rVV10 gives indium monoselenide (InSe) in No. 12 a highest Γ-point phonon frequency of the simulation cell of 211.9 1/cm.

HSE06 predicts that InFeF6 in No. 2 (-1.5% strain along [11-20], no Poisson relaxation) has a highest Γ-point phonon frequency of the simulation cell of 636.3 1/cm and a max. atomic spin moment ms of 4.288 Bohr magnetons.